At the r²SCAN+rVV10 level, the removal of one surface atom as H2O(g) on restructured, hydroxylated tetragonal-phase SrTiO$_{3}$(001) slab, SrO-terminated, with OH bridging pairs of Sr and lattice OH, with 1.7 HF per square nanometre adsorbed (1.21 nm² cell) (remark: not checked against measurements; an upper bound) shows an E$_{removal}$ (easiest site found, any ligands from the surface) of 1.23 eV. At the RPBE//rev-vdW-DF2 level, acetylacetonate loss Rh(acac)(CO)$_{2}$* → Rh(CO)$_{2}$* + acac* over Rh(211) carrying a preadsorbed Si layer of 4.5 per nm² (1.78 nm² cell, acac: acetylacetonate) (remark: the saddle has no imaginary mode on a rigid slab; an earlier saddle may be higher) shows an E$_{a}$ from the adsorbed reactant of 0.40 eV, a transition-state energy relative to the gas-phase reactant of -0.33 eV and a transition-state destabilisation relative to the clean surface, both energies referenced to the gas (positive = less stable) of 0.97 eV. At the HSE06 on r²SCAN geometries level, interstitially incorporated Co in amorphous Zn$_{2}$SiO$_{4}$ (mean over cells' lowest sites) (remark: not checked against measurements; a learned potential made the glass; charge or spin leaves the guest in some cells; an electronic state is unsure; inside a band) shows an ε(-/0) − E$_{v}$ of 4.41 eV. According to rev-vdW-DF2 with HSE06 band edges, a magnesium dopant on a gallium site (Mg$_{\mathrm{Ga}}$) in luzonite Ga$_{3}$AlAs$_{4}$ (P$\bar{4}$3m, No. 215) (an ordered alloy, with the pure elements as reservoirs) (remark: not checked against measurements) has a defect formation energy E^f for a mid-gap Fermi level of -0.05 eV and a favored charge state for the Fermi level at the gap center of -1 e. According to DFT-HSE06, a fluorine–hydrogen defect pair (F$_{\mathrm{O}}$–H$_{\mathrm{i}}$) in low quartz (silicon(IV) oxide) (net spin 1 μB at charge +1 and 0 μB at charge 0) (remark: one charge is never the lowest (negative U); from an extrapolated curve; such values missed their lab check) has a structural relaxation energy of the q = +1 state from the atomic positions of the q = 0 state of 1.84 eV. According to r²SCAN+rVV10, a single Ni adatom on 1.5% biaxially tensile-strained Pt(111) (remark: this method missed its lab check on metal adatoms; the slab's magnetism may be an artefact) has an E$_{b}$ of the adatom relative to the free atom (negative = bound) of -4.182 eV. At the DFT-r2SCAN level, an In vacancy near the interface of Al$_{2}$O$_{3}$ on In-terminated InP(001) (3.5 Å into the InP from interface 1, the upper cation-terminated (001) face of InP against Al2O3, at a site bonded to 4 P, Fermi level at the VBM of InP, against tetragonal In) (remark: one site in one model; not checked against measurements) shows an E$_{f}$ (q = -2) of 5.21 eV and an E$_{f}$ (q = -3) of 6.05 eV. According to transition-state theory on r²SCAN+rVV10 with PBEsol's prefactor, a lone Sb adatom on stepped Ti(0001) at the B step (triangular microfacet) (remark: this method missed its lab check on barriers; the prefactor is assumed, and may be tenfold off) has a hop-over (roll-over) step-descent rate per path at 25 °C of 1.5e-05 s⁻¹, a hop-over (roll-over) step-descent rate per path at 100 °C of 0.041 s⁻¹, a hop-over (roll-over) step-descent rate per path at 250 °C of 340 s⁻¹ and a hop-over (roll-over) step-descent rate per path at 400 °C of 50000 s⁻¹. According to DFT-r2SCAN, B-substituted diamond (Fd-3m, B/(B+C) = 0.781%, B content 1.4×10²¹ cm⁻³) (periodic array of neutral dopants, at the undoped r2SCAN lattice) (remark: the same calculation in HSE06 missed its lab check) has a change in m$_{opt}$ with SOC relative to without SOC (undoped host, RBA, matched hole density) of 0.0 %. At the DFT-r2SCAN level, the recoil ejection of Mo from the surface of initially bare Mo(110), then modified (added H: 21.5 per nm²) (kick along the outward normal to the Mo atom, which has 10 Mo-Mo and 4 Mo-H bonds to the surface and lies 1.17 Å below the highest atom, 0.84 nm² cell at 0 K) shows an average Mo-Mo bond length to the surface before the kick of 2.93 Å, a ⟨d(Mo-H)⟩ to the surface before the kick of 1.90 Å, an initial Bader charge of the Mo recoil atom of 0.52 e, a mean Bader charge ⟨q_H⟩ of its bonding partners before the recoil of -0.30 e and a mean Bader charge ⟨q_Mo⟩ of its bonding partners before the recoil of 0.27 e. According to DD-PBE0 on HSE06 geometries, In on Hf's site next to interstitial H in monoclinic HfO2 (P21/c) (charge +1, spin 1/2, about C1 symmetry, nucleus: Hf with 7 O at 2.05 to 2.27 Å, 2.11 Å from the atom with the most spin) (remark: the isotropic part lacks core polarization) has an isotropic hyperfine coupling constant of ¹⁷⁷Hf of -15.6 MHz and a ¹⁷⁷Hf anisotropic hyperfine parameter b (A∥ = a + 2b) of -0.63 MHz. According to transition-state theory on RPBE//r²SCAN+rVV10, the reaction O-H* + AlMe2(OiPr) → O-AlMe(OiPr)* + CH4 (first ligand exchange) on Ge(100) (2×1) dimer surface, one OH and one H per dimer, OH on the same-side atom of successive dimers (1.28 nm² cell) (remark: r2SCAN+rVV10 missed its lab check on barriers) has a log10 k$_{ads}$→TS (k in s⁻¹) at 100 °C of 5.2, a log10 k$_{ads}$→TS (k in s⁻¹) at 200 °C of 6.9, a log10 k$_{ads}$→TS (k in s⁻¹) at 300 °C of 8.0 and a log10 k$_{ads}$→TS (k in s⁻¹) at 400 °C of 8.8. According to ωB97M(2) with measured sublimation enthalpies, the reaction Co(iPr-amd)2(g) + 2 BH3(g) → Co(s) + 2 BH2N(C(CH3)(NCH(CH3)2))(CH(CH3)2)(g) + H2(g) (iPr-amd: N,N'-diisopropylacetamidinate) (remark: the same calculation in ωB97M-V missed its lab check) has a ΔH$_{rxn}$(298 K) of -3.68 eV. At the DFT-HSE06 level, a Ge vacancy near the interface of Al2O3 on Ge(001) (4.7 Å into the Ge from interface 1, the upper (001) face of Ge against Al2O3, at a site bonded to 4 Ge, Fermi level at the VBM of Ge, against Ge) (remark: one site in one model; not converged with the cell's size; not checked against measurements) shows an E$_{f}$ (q = +1) of 3.24 eV, an E$_{f}$ (q = 0) of 2.89 eV, an E$_{f}$ (q = -1) of 2.94 eV, an E$_{f}$ (q = -2) of 2.83 eV and an E$_{f}$ (q = -3) of 3.38 eV. At the r²SCAN+rVV10 level, the reaction Mg-O + NH3 → Mg-NH2 + H-O of one molecule with one Mg-O bond in a-CaMgSi$_{2}$O$_{6}$ (at one 2.19 Å bond picked as typical, with the attacked Mg bonded to 6 O, and the leaving O to 1 Si, 2 Mg and 1 Ca at angles of 93°, 113° and 138° to the bond) (remark: a learned potential made the glass; other bonds change too) shows a zero-point contribution to the precursor-state energy (referenced to the gas-phase molecule and pristine glass) of 0.12 eV, a ΔZPE‡ relative to the separated gas molecule and glass host of 0.00 eV and a zero-point energy correction to the reaction energy (relative to the free gas and the empty glass) of 0.10 eV. At the r²SCAN+rVV10//rev-vdW-DF2 level, the CHNH* → CH* + NH* step on the ScSi(010) slab with Sc and Si in its terminating layer (bulk axis order c < a < b) (remark: the same calculation in rev-vdW-DF2 missed its lab check) shows an E$_{a}$ from the adsorbed reactant of 1.25 eV.